TS for the homogeneous vapor-phase exchange of ligands that converts GaH(C2H5)2 and SiH4 into GaH2(C2H5) and SiH3CH2CH3, on the singlet potential energy surface | ωB97X-D3(BJ) | Ga-C distance (breaking bond): 2.18 Å | Mayer bond index of the breaking Ga···C bond: 0.50 | Si-H distance (breaking bond): 1.71 Å | Mayer bond index of the breaking Si···H bond: 0.42 | d(Ga–H) of the forming bond: 1.67 Å | BO_Mayer(Ga–H) of the forming bond: 0.48
the reactant complex of the gas-phase ligand exchange Ga(CH3)3 + SiCl(CH3)3 → Ga(CH3)2Cl + Si(CH3)4, singlet | ωB97X-D3(BJ) | distance between the Ga and C atoms whose bond is broken in the reaction: 1.98 Å | Ga-C Mayer bond order (bond broken by the reaction): 1.02 | distance between the Si and Cl atoms whose bond is broken in the reaction: 2.11 Å | Si-Cl Mayer bond order (bond broken by the reaction): 0.96 | separation of the gallium and chlorine atoms between which the reaction forms a bond: 2.73 Å | bond order (Mayer) of the Ga–Cl bond formed on going from reactants to products: 0.18